{"compound": "a-HfO2 (6.7 OH/nm²)", "system": "HfCl4 adsorbed on a full inhibitor layer of HCOOH (bound by HCOOH + OH* → CHO2* + H2O; 6.7 per nm²), 1.19 nm² periodic slab model", "method": "transition-state theory on r²SCAN+rVV10", "remark": "not checked against measurements; one patch of a glass that a learned potential made; with estimated vibrations", "Arrhenius activation energy of molecular desorption (250 °C) [eV]": 1.17, "log10 of the prefactor of molecular desorption in s⁻¹ (250 °C)": 18.6, "log10 of the rate constant of molecular desorption in s⁻¹ (150 °C)": 4.7, "log10 of the rate constant of molecular desorption in s⁻¹ (250 °C)": 7.3, "log10 of the rate constant of molecular desorption in s⁻¹ (350 °C)": 9.1}
{"compound": "clean molybdenum (110) surface", "system": "reaction MoO2Cl2 → MoO2Cl* + Cl* at a full inhibitor layer of octylphosphonic acid (bound by OctPO3H2 → PC8H18O3* + ½ H2; 5.9 per nm²), 1.54 nm² periodic slab model", "method": "rev-vdW-DF2//r²SCAN+rVV10", "remark": "not checked against measurements; its electronic state is in doubt; the inhibitors move aside, over an unknown barrier; the top may be a constrained point on the way into the layer", "transition-state energy (relative to the separated reactants) [eV]": 6.35}
{"compound": "dehydrated amorphous SiO2 with 1.4 free OH groups per nm² and strained, exposed Si atoms", "system": "HfCl4 adsorbed, 1.45 nm² periodic slab model", "method": "transition-state theory on r²SCAN+rVV10", "remark": "not checked against measurements; one patch of a glass that a learned potential made; the slab has a lower form", "Arrhenius activation energy of molecular desorption (250 °C) [eV]": 1.11, "log10 of the prefactor of molecular desorption in s⁻¹ (250 °C)": 17.1, "log10 of the rate constant of molecular desorption in s⁻¹ (150 °C)": 3.9, "log10 of the rate constant of molecular desorption in s⁻¹ (250 °C)": 6.4, "log10 of the rate constant of molecular desorption in s⁻¹ (350 °C)": 8.1, "log10 of the rate constant of molecular desorption in s⁻¹ (450 °C)": 9.3}
{"compound": "clean copper (111) surface", "system": "reaction [C4H3S]* + HfCp(NMe2)3 → NMe2* + [C4H3S]Hf(C5H5)(NMe2)2* (HfCp(NMe2)3 = (cyclopentadienyl)tris(dimethylamido)hafnium) at a full inhibitor layer of thiophene (bound by thiophene → C4H3S* + ½ H2; 4.7 per nm²), less one molecule per cell,, in-plane cell area 1.48 nm², pressure of the gas 10 Pa", "method": "transition-state theory on optB88-vdW//r²SCAN+rVV10", "remark": "not checked against measurements; from a constrained structure, not a true saddle; with estimated vibrations", "log10 of the rate constant of the reaction from the adsorbed state in s⁻¹ (250 °C)": -11.1}
{"compound": "Cu2O(100) with 5.6 bridging OH per nm² (a model of copper's native oxide), carrying the product of O-H* + Mo(NtBu)2(NMe2)2 → O-Mo(NtBu)2(NMe2)* + HNMe2", "system": "H2 adsorbed, 1.43 nm² periodic slab model", "method": "r²SCAN+rVV10", "shortest distance from the molecule's H to the surface's Cu [Å]": 2.91, "net Bader charge of the adsorbed molecule [e]": -0.01}
{"compound": "clean ruthenium (0001) surface", "system": "reaction C3H4F3S* → C3H4F3* + S* at a full inhibitor layer of CF3C2H4SH (bound by CF3C2H4SH → C3H4SF3* + ½ H2; 5.7 per nm²), 1.57 nm² periodic slab model", "method": "transition-state theory on r²SCAN+rVV10", "remark": "this method missed its lab check on layers' densities and losses; with estimated vibrations", "Arrhenius activation energy of the forward reaction (250 °C) [eV]": 0.88, "log10 of the prefactor of the forward reaction in s⁻¹ (250 °C)": 13.2, "log10 of the rate constant of the forward reaction in s⁻¹ (250 °C)": 4.7, "log10 of the forward rate per site in s⁻¹, ignoring the reverse reaction (250 °C)": 4.7}
{"compound": "bare TiN(100)", "system": "reaction C3H7Cl2Si* + H2 → C3H8Cl2Si + H* at a full inhibitor layer of trichloro(propyl)silane (bound by Si(nPr)Cl3 → SiC3H7Cl2* + Cl*; 1.7 per nm²), 1.78 nm² cell, gas at 10 Pa", "method": "transition-state theory on r²SCAN+rVV10", "remark": "this method missed its lab check on layers' densities and losses; the loss may only thin the layer", "log10 of the net rate per site in s⁻¹, ignoring competing reactions (150 °C)": -15.2, "log10 of the net rate per site in s⁻¹, ignoring competing reactions (250 °C)": -10.8, "log10 of the net rate per site in s⁻¹, ignoring competing reactions (350 °C)": -7.9, "log10 of the net rate per site in s⁻¹, ignoring competing reactions (450 °C)": -5.8}
{"compound": "clean (110) surface of NiAl", "system": "reaction MoO2Cl2 → MoOCl2* + O* at a full inhibitor layer of aniline (bound by aniline → C6H6N* + ½ H2; 4.3 per nm²), in-plane cell area 0.92 nm², pressure of the gas 10 Pa", "method": "transition-state theory on rev-vdW-DF2//r²SCAN+rVV10", "remark": "not checked against measurements; from a constrained structure, not a true saddle; the inhibitors move aside, over an unknown barrier; the top may be a constrained point on the way into the layer; with estimated vibrations", "log10 of the net rate per site in s⁻¹, ignoring competing reactions (250 °C)": -11.8, "log10 of the net rate per site in s⁻¹, ignoring competing reactions (400 °C)": -9.3, "log10 of the net rate per site in s⁻¹, ignoring competing reactions (550 °C)": -8.8}